Simulation summary

Task: estimate the DFT (PBEsol) result for Be3 Cd1 Se2 Te2 (space group C2, No. 5).
Answer: enthalpy of formation -0.49 eV/atom

Q: What does evGW@r2SCAN give for Hg2 Mg2 Se3 Te1 (space group P3m1, No. 156) (ε_biax = +1% in the (0001) plane)?
A: The computed energy gap is 0.82 eV.

Task: estimate the PBEsol+D3(BJ) result for Na1 Rb1 S1 (space group P4/nmm, No. 129) (+1% strain applied along the [001] axis).
Answer: computed lowest direct bandgap 2.658 eV

Q: What does optB86b-vdW give for Cd1 Pb3 Te4 (space group C2/m, No. 12)?
A: The direction-averaged hole mass m_h (harmonic mean) is 0.158 m_0.

Task: estimate the r2SCAN+D3(BJ) result for Al3 As2 Ga4 N5 (space group Cm, No. 8) (remark: doubtful: it includes the strain energy of another functional's geometry).
Answer: enthalpy of formation -0.66 eV/atom

Task: estimate the SevenNet-0 (machine-learned potential) result for AgZnVO4 (space group I-4) (+1.6% biaxial strain in the (100) plane).
Answer: lowest q = 0 optical phonon frequency ν_opt (minus sign if imaginary) 51.27 1/cm

Task: estimate the DFT-LDA result for Hf2 O8 Si1 Sn1 (space group Immm, No. 71).
Answer: volume 10.8 Å³/atom

Q: What does DFT-LDA give for Cd1 F4 Rb2 (space group I4/mmm, No. 139) ((001) plane strained biaxially by +1.6%, remaining dimensions unchanged)?
A: The computed energy gap is 3.83 eV.